Zr3Zn [#223] was studied in DFT (PBEsol), where its bulk modulus B0 equals 106 GPa.

Within DFT (PBEsol), ScTi2TaO8 [#119] is found to have a bulk modulus B0 of 204 GPa.

Within MACE-MPA-0 (machine-learned potential), Sr2Ca3Bi2O2 [#115] is found to have a bulk modulus B0 of 44 GPa.

ZrCuAg2 [#119] was studied in DFT (PBEsol), where its bulk modulus B0 equals 135 GPa.

Mo3Cu2Al [#123] was studied in DFT (PBEsol), where its bulk modulus B0 equals 212 GPa.

Within SevenNet-0 (machine-learned potential), MoPd3 [I4/mmm] is found to have a bulk modulus B0 of 195 GPa.

CaCd2La [#225] was studied in DFT (PBEsol), where its bulk modulus B0 equals 45 GPa.

Within PET-OMat-S (machine-learned potential), Cu2CdSnS2Te2 [#42] is found to have a bulk modulus B0 of 51 GPa.

Within PET-OMat-S (machine-learned potential), CsTlIn2Br4 [P2/m] is found to have a bulk modulus B0 of 15 GPa.

IrPdAl4 [#12] was studied in DFT (PBEsol), where its bulk modulus B0 equals 157 GPa.

Within PET-OMat-S (machine-learned potential), Mg4CuTl [I422] is found to have a bulk modulus B0 of 46 GPa.

RbKP2F8 [C2] was studied in PET-MAD-S 1.6 (machine-learned potential), where its bulk modulus B0 equals 17 GPa.